## TaAs [P63/mmc]
LDA results
near-Fermi-level density of states (DOS, window half-width ≈ 0.2 eV): 0.523 states/eV per atom
average Fermi velocity: 4.926 10⁵ m/s

## R-Nb2O5 [C2/m], -2% biaxial strain in the (010) plane
r2SCAN results
computed band gap: 2.50 eV
measured: unstrained Nb2O5 (phase not stated): band gap = 3.49 eV (approximate)

## orthorhombic SrBiCuS$_2$Se [Cmcm]
r2SCAN results
E$_f$: -1.02 eV atom⁻¹

## tetragonal Na$_2$MgH$_4$ [I4/mmm]
HSE06 results
E$_f$: -0.23 eV atom⁻¹

## Ti2Mn3Au [P63/mmc]
PBEsol results
E$_f$: -0.24 eV atom⁻¹

## LiCd2InSe4 [I-42m]
HSE06 results
computed minimum vertical band gap: 2.098 eV

## CoCu2In3 [P-3m1]
HSEsol results
near-Fermi-level density of states (DOS, window half-width ≈ 0.2 eV): 0.255 states/eV per atom

## Ta3Ir2PdGaAlIn [Pm], -1.5% uniaxial strain along [001]
r2SCAN results
near-Fermi-level density of states (DOS, window half-width ≈ 0.2 eV): 0.441 states/eV per atom
E$_{strain}$: 2.700 meV per atom
longitudinal stress in uniaxial tension (+) or compression (−): -3.514 GPa

## monoclinic Sc$_2$CoSnGe [C2/m]
HSE06 results
near-Fermi-level density of states (DOS, window half-width ≈ 0.2 eV): 0.350 states/eV per atom

## orthorhombic TaNiTe$_5$ [Cmcm]
r2SCAN results
remark: doubtful: it includes the strain energy of another functional's geometry
E$_f$: -0.32 eV atom⁻¹

## alpha-tetrathiafulvalene (C6H4S4) [P21/c], at 0.5 GPa
rVV10 results
computed minimum vertical band gap: 1.170 eV

## tetragonal ordered Zn$_{0.2}$Hg$_{0.8}$Se$_{0.4}$Te$_{0.6}$ [I$\bar{4}$m2]
B3LYP results
computed band gap: 0.27 eV

## trigonal MgCd$_3$Zn$_2$S$_6$ [P3m1]
PBEsol results
E$_f$: -0.79 eV atom⁻¹

## monoclinic Ag$_2$SnSbSe$_4$ [P2/m], -1.2% biaxial strain in the (001) plane
PET-MAD-S 1.6 (machine-learned potential) results
V/N: 23.3 Å³/atom

## tetragonal BaYSe$_2$Cl [P4/mmm]
CAM-B3LYP results
computed band gap: 4.94 eV

## Lu4AsTe3 [Cmmm], at 0.5 GPa
HSE06 results
near-Fermi-level density of states (DOS, window half-width ≈ 0.2 eV): 0.314 states/eV per atom

## orthorhombic Sr$_4$PdAu$_3$ [Pmm2]
MACE-MPA-0 (machine-learned potential) results
K$_0$: 36 GPa

## rhombohedral ordered Hg$_{0.5}$Zn$_{0.5}$O [R$\bar{3}$m], -0.8% biaxial strain in the (10-10) plane
HSE06 results
remark: doubtful: a label or description may not fit the structure that was computed
lattice parameter along the a axis: 3.254 Å
unit-cell parameter c: 17.91 Å
theoretical density: 9.145 g/cm³
mean NN distance: 2.003 Å
distance from mercury to the closest atom in its first coordination shell: 1.962 Å
first-shell Hg bond distance (max.): 1.962 Å

## orthorhombic Au$_2$Cu$_3$NiGa$_2$ [Amm2]
r²SCAN+rVV10 results
E$_f$: -0.08 eV atom⁻¹

## orthorhombic MoRu$_6$Co [Cmm2], -0.8% uniaxial strain along [010]
r2SCAN results
near-Fermi-level density of states (DOS, window half-width ≈ 0.2 eV): 0.927 states/eV per atom
E$_{strain}$: 1.452 meV per atom
longitudinal stress in uniaxial tension (+) or compression (−): -4.131 GPa

## tetragonal Ag$_2$FeCuP$_2$O$_8$ [P$\bar{4}$]
PET-OMat-S (machine-learned potential) results
remark: doubtful: it relaxed to a cell whose proportions differ from the given one's by over 8%
C44: 17.99 GPa
VRH Poisson's ratio: 0.368

## hexagonal Be$_2$Hf [P6/mmm], +0.75% uniaxial strain along [11-20]
PBEsol results
V/N: 12.9 Å³/atom

## tetragonal AgIn$_3$As$_2$S$_2$ [P$\bar{4}$m2]
BEEF-vdW results
E$_f$: -0.33 eV atom⁻¹

## La4Y3AlO12 [P-1], -1.2% biaxial strain in the (100) plane
HSE06 results
computed minimum vertical band gap: 6.064 eV